Calculated properties

At the MACE-MPA-0 (machine-learned potential) level, a Ca2Cu3Zn(10-10) slab (P63/mmc) (t_film = 9.2 Å) shows an E_surf of 0.60 J/m^2.
At the r²SCAN+rVV10 level, a neutral Ag vacancy in AgCl6CoRb2 (Fm-3m) (40-atom supercell) (remark: doubtful: the moment doesn't fit the electron count, so bands are partly filled on this k-mesh) shows a total spin moment per cell of 11.43 μB and a highest spin moment of any atom of 2.684 μB.
At the SevenNet-l3i5 (machine-learned potential) level, the (10-10) surface of YNi4Ga2Al (R-3m) (4.6 Å film) shows an E_surf of 1.25 J/m^2.
At the DFT-r2SCAN level, As5Ga4In2P (P3m1) shows a unit cell dimension a of 4.073 angstrom and a lattice parameter c of 20.20 angstrom.
At the HISS level, the (101) surface of Nb4MoGe3 (I4/mcm) (4.5 Å film) shows a calculated energy band gap of 0.00 eV.
According to DFT (LDA), a (110) film of PdNi4 (about 8 Å thick ({210} on the underlying cubic axes)) has a WF of 4.44 eV.
According to HISS, CN7V2W6 (P3m1) has an average DOS within approximately ±0.4 eV of the Fermi level of 0.341 states/eV per atom.
According to DFT-r2SCAN, a neutral Cu vacancy in CuHf4Zn (P4/mcc) (24-atom supercell) has an average DOS within approximately ±0.4 eV of the Fermi level of 0.963 states/eV per atom.
At the N12-SX level, ordered Ca4As2.5P0.5 (I-4) shows an average DOS within approximately ±0.4 eV of the Fermi level of 0.542 states/eV per atom.
At the DFT-PBEsol level, Se substituting for O (next to 1 Cu) in Ba2CuO3 (Immm) (1 in 15) shows an average DOS within approximately ±0.4 eV of the Fermi level of 0.128 states/eV per atom.
At the DFT-PBEsol level, Hf2OZr (C2) shows a volume per atom of 16.9 A^3/atom.
At the OFR2 level, Sr2Ca3Zn2 (C2/m) (remark: doubtful: it includes the strain energy of another functional's geometry) shows a formation energy per atom of -0.09 eV/atom.